DFT results

1. Bi1 In1 S2 [P2₁/m]: HSE06 density of states within about 0.2 eV of the Fermi level 0.130 states/eV per atom
2. Pd5Se [C2/m], (010) surface, 10.8 Å film: r2SCAN density of states within about 0.2 eV of the Fermi level 0.843 states/eV per atom
3. Cl5 Cs2 F1 Ir1 [I4mm]: r²SCAN+D3(BJ) density of states within about 0.2 eV of the Fermi level 0.610 states/eV per atom, spin polarisation near the Fermi level -98.89 %, largest spin moment on one atom 0.514 μB
4. (101̄0) In1 La3 Ru1 surface [P6₃/mmc], 6.5 Å film: BLYP density of states within about 0.2 eV of the Fermi level 1.179 states/eV per atom
5. (010) Ge1 Pt1 Zr2 surface [P2₁/m], 7.8 Å film: r²SCAN+SOC density of states within about 0.2 eV of the Fermi level 0.673 states/eV per atom
6. (111) Cl6 Fr2 Ta1 surface [Fm3̄m], 18.0 Å film: BLYP density of states within about 0.2 eV of the Fermi level 1.377 states/eV per atom
7. La5Ir2Zn5 [C2/m], (100) surface, 17.2 Å film: PBEsol density of states within about 0.2 eV of the Fermi level 0.873 states/eV per atom
8. Al1 O1 Zr6 [R3̄]: vdW-DF3-opt1 density of states within about 0.2 eV of the Fermi level 0.926 states/eV per atom
9. Mg1 Ni2 Zr1, (110) thin film, about 9 Å thick, with In for the outermost Mg: vdW-DF-cx density of states within about 0.2 eV of the Fermi level 0.682 states/eV per atom
10. (100) Cu2 Si2 U1 surface [I4/mmm], 7.8 Å film: LDA density of states within about 0.2 eV of the Fermi level 1.798 states/eV per atom, spin polarisation near the Fermi level 65.94 %
11. (100) Ba1 Cu1 Sn1 surface [P4/nmm], 7.0 Å film: PBEsol (remark: doubtful) density of states within about 0.2 eV of the Fermi level 0.942 states/eV per atom
12. IrRh2In4, (10-11) film, about 8 Å thick (on the ordered crystal's own axes): HSE06 density of states within about 0.2 eV of the Fermi level 0.441 states/eV per atom